r²SCAN run on Si (Fd-3m, no. 227), ordered alloy with tin at a site fraction x = 1/32 on the silicon sublattice, electrically neutral I-43m cell of Si31Sn, tensile test along [111], fully relaxed apart from the imposed strain finished: shortest interatomic distance d(Si–Si) at the highest stress for pairs that were neighbours before straining = 2.37 Å, max. Si-Si interatomic distance at max. stress (zero-strain neighbor list) = 2.82 Å, min. Si-Sn distance at max. stress (neighbors defined at zero strain) = 2.6 Å, maximum Si–Sn bond length at peak stress (bonds as defined in the unstrained crystal) = 2.87 Å